DFT results

crystal, space group, theory, mixing energy relative to CdTe and HgTe in the P42/mnm structure [meV per atom]
Cd3HgTe4, Amm2, HSE06, 0.213